## ThReAl (space group Imm2)
r²SCAN+rVV10 results
total magnetic moment per atom: 0.00 μB/atom

## Ca$_3$AsH$_3$ (space group #221)
r2SCAN meta-GGA results
total magnetic moment per atom: 0.00 μB/atom

## La$_2$Ir$_2$Si$_2$I (space group #139)
r²SCAN+rVV10 results
total magnetic moment per atom: 0.00 μB/atom

## ScPd$_4$H$_2$ (space group #87)
r2SCAN meta-GGA results
total magnetic moment per atom: 0.00 μB/atom

## SrRh3Pb5 (space group P6/mmm)
r2SCAN meta-GGA results
total magnetic moment per atom: 0.00 μB/atom

## Na$_2$CuP (space group #63)
rev-vdW-DF2 results
total magnetic moment per atom: 0.00 μB/atom

## CsHfOF$_3$ (space group #47)
r²SCAN+rVV10 results
total magnetic moment per atom: 0.00 μB/atom

## AsCl$_3$ (space group #19)
r²SCAN+rVV10 results
total magnetic moment per atom: 0.00 μB/atom

## WOBr$_3$ (space group #2)
r²SCAN+rVV10 results
total magnetic moment per atom: 0.00 μB/atom

## Ti3Ga5 (space group Pmmm)
r2SCAN meta-GGA results
total magnetic moment per atom: 0.00 μB/atom

## K$_2$SiTe$_4$ (space group #2)
r²SCAN+rVV10 results
total magnetic moment per atom: 0.00 μB/atom

## LaAgSn$_2$O$_6$ (space group #31)
r2SCAN meta-GGA results
total magnetic moment per atom: 0.00 μB/atom

## AgV$_2$O$_6$ (space group #2)
r²SCAN+rVV10 results
total magnetic moment per atom: 0.00 μB/atom

## LiZrIn$_2$ (space group #225)
r2SCAN meta-GGA results
total magnetic moment per atom: 0.00 μB/atom

## KSrBiIBr (space group #129)
r²SCAN+rVV10 results
total magnetic moment per atom: 0.00 μB/atom

## B$_3$AsSe$_6$ (space group #157)
r2SCAN meta-GGA results
total magnetic moment per atom: 0.00 μB/atom

## HoAgZn$_2$ (space group #225)
DFT (PBEsol) results
remark: 4f moments left out
total magnetic moment per atom: 0.00 μB/atom

## LaYbInH2 (space group I4mm)
r2SCAN meta-GGA results
total magnetic moment per atom: 0.00 μB/atom

## Pb$_3$S$_2$I$_2$ (space group #166)
r²SCAN+rVV10 results
total magnetic moment per atom: 0.00 μB/atom

## TlHS (space group #62)
vdW-DF-cx results
total magnetic moment per atom: 0.00 μB/atom

## CsBaP (space group #129)
r2SCAN meta-GGA results
total magnetic moment per atom: 0.00 μB/atom

## CuGeBO$_4$ (space group #82)
r2SCAN meta-GGA results
total magnetic moment per atom: 0.00 μB/atom

## MgBeTe$_2$ (space group #122)
r²SCAN+rVV10 results
total magnetic moment per atom: 0.00 μB/atom

## CaPb$_4$O$_5$ (space group #87)
r2SCAN meta-GGA results
total magnetic moment per atom: 0.00 μB/atom

## LiPdGa (space group F-43m)
r2SCAN meta-GGA results
total magnetic moment per atom: 0.00 μB/atom

## TaH (space group #152)
DFT (PBEsol) results
total magnetic moment per atom: 0.00 μB/atom

## CuHgSBr (space group #31)
r²SCAN+D4 results
total magnetic moment per atom: 0.00 μB/atom

## Li2MgGeSe4 (space group I-4)
r2SCAN meta-GGA results
total magnetic moment per atom: 0.00 μB/atom

## RbNbO2Br2 (space group Amm2)
r2SCAN meta-GGA results
total magnetic moment per atom: 0.00 μB/atom

## Ag$_2$HgF$_4$ (space group #96)
r²SCAN+rVV10 results
total magnetic moment per atom: 0.00 μB/atom

## LiRu$_2$Sb (space group #225)
r2SCAN meta-GGA results
total magnetic moment per atom: 0.00 μB/atom

## ZrMo$_2$C (space group #139)
r2SCAN meta-GGA results
total magnetic moment per atom: 0.00 μB/atom